{"formula": "TiAgF₆", "sg": "P-1", "xc": "PBEsol+SOC", "magnetic moment [μ_B/atom]": 0.1}
{"formula": "TaMo5", "sg": "Cmmm", "xc": "HSE", "lowest Γ-point phonon frequency excluding acoustic modes (imaginary reported as negative) [cm-1]": 163.1}
{"formula": "ScTiCo2", "sg": "I4/mmm", "xc": "GGA-PBEsol", "V/N [A^3/atom]": 14}
{"formula": "AgC2N3", "sg": "Pnma", "case": "-1% biaxial strain in the (001) plane", "xc": "r²SCAN", "remark": "without LO-TO splitting", "highest Γ-point phonon frequency [cm-1]": 2354}
{"formula": "B₃N₂P", "sg": "Imm2", "case": "+3.6% biaxial strain in the (100) plane, other dimensions held", "xc": "r²SCAN", "calculated band gap E_g [eV]": 0.9}
{"formula": "Y4CuZn2Al", "sg": "R-3m", "xc": "r²SCAN", "intrinsic resistivity at 300 K [μΩ cm]": 55}
{"formula": "Au3TaSe4", "sg": "P-43m", "xc": "r²SCAN", "lowest Γ-point phonon frequency excluding acoustic modes (imaginary reported as negative) [cm-1]": 25.44}
{"formula": "ordered Mg₀.₂₅Zn₀.₇₅S₀.₇₅Se₀.₂₅", "sg": "Amm2", "case": "-2% biaxial strain in the (001) plane", "xc": "HSE", "calculated direct gap E_g,dir [eV]": 3.074}
{"formula": "beta-lithium aluminide", "case": "+2.25% biaxial strain in the (110) plane", "xc": "r²SCAN+D3(BJ)-ATM", "V/N [A^3/atom]": 16}
{"formula": "NaMgBN₂", "sg": "I-4m2", "case": "-1.5% uniaxial strain along [001]", "xc": "r²SCAN", "remark": "without LO-TO splitting", "highest Γ-point phonon frequency [cm-1]": 1717}
{"formula": "Sn3NO4F3", "sg": "R3", "xc": "GGA-PBEsol", "remark": "doubtful: two programs disagree under PBEsol", "V/N [A^3/atom]": 17}
{"formula": "CaSn₂Sb", "sg": "P4/mmm", "xc": "r²SCAN", "remark": "doubtful", "average Fermi velocity [10⁵ m/s]": 7.377}
{"formula": "Ta₄CoSi", "sg": "I422", "xc": "WC", "mean density of states in a window of roughly ±0.2 eV centred on E_F [states/eV per atom]": 0.896}
{"formula": "Nb₆ReAl", "sg": "Pm-3", "xc": "PET-MAD-S 1.6 (machine-learned potential)", "V/N [A^3/atom]": 17}
{"formula": "Ti₂TaAu", "sg": "Ama2", "xc": "r²SCAN+SOC", "remark": "doubtful: it includes the strain energy of another functional's geometry", "ΔE_f [eV per atom]": -0.4}
{"formula": "Ti₂AgAl₃", "sg": "R-3m", "xc": "PBEsol+SOC", "magnetic moment [μ_B/atom]": 0.1}
{"formula": "ordered Cd₀.₅Zn₀.₅Se₀.₅Te₀.₅", "sg": "Pmm2", "xc": "PET-MAD-S 1.6 (machine-learned potential)", "V/N [A^3/atom]": 29}
{"formula": "BaSnZnSb₂", "sg": "Cmc2₁", "case": "at 2 GPa", "xc": "GGA-PBEsol", "lowest Γ-point phonon frequency excluding acoustic modes (imaginary reported as negative) [cm-1]": 42.26}
{"formula": "ordered Mg₀.₃₇₅Cd₀.₆₂₅S₀.₆₂₅Te₀.₃₇₅", "sg": "P3m1", "xc": "r²SCAN", "calculated direct gap E_g,dir [eV]": 0.528}
{"formula": "zinc-blende BP", "sg": "F-43m", "case": "-2.4% uniaxial strain along [001]", "xc": "TASK", "calculated band gap E_g [eV]": 1.0, "experimental value": "unstrained BP (adamantine, F-43m): band gap = 2.0 eV (300 K)"}
{"formula": "TaNbP2", "sg": "Pmm2", "case": "-0.75% biaxial strain in the (010) plane", "xc": "HSE12s", "calculated band gap E_g [eV]": 0.0}
{"formula": "FeNi7", "sg": "Fm-3m", "case": "on the lattice of FePd7", "xc": "r²SCAN", "magnetic moment [μ_B/atom]": 1.1}
{"formula": "w-boron nitride", "case": "+1.2% uniaxial strain along [1-100]", "xc": "r²SCAN", "lattice parameter along the a axis [Å]": 2.568, "c-axis length [Å]": 4.209, "ρ_calc [g cm⁻³]": 3.451, "average nearest-neighbour interatomic distance [Å]": 1.565, "d_min(B–first shell) [Å]": 1.565, "longest center-to-vertex distance in the B coordination polyhedron [Å]": 1.577, "experimental value": "unstrained BN (w-BN, P63mc): a = 2.55, c = 4.213 Å (298 K, X-ray structural analysis); unstrained BN (wurtzite, P63mc): density = 3.48 g/cm³ (300 K)"}
{"formula": "SiSe2", "sg": "Ibam", "case": "at 8 GPa", "xc": "revPBE0", "calculated direct gap E_g,dir [eV]": 3.200}